First-principles data

DD-PBE0 on HSE06 geometries predicts that a H–Al defect pair (H_{i}–Al_{Ti}) in rutile titania (charge +1, spin 1/2, about C1 symmetry, nucleus: Ti with 6 O at 1.83 to 2.16 Å, 2.14 Å from the atom with the most spin) has an isotropic HFCC of titanium-47 of 2.69 MHz, a ⁴⁷Ti anisotropic hyperfine coupling b (A∥ = a + 2b) of -0.18 MHz, a ⁴⁷Ti quadrupolar coupling constant of 18.5 MHz and a Voronoi spin population of the atom of -0.017 electrons.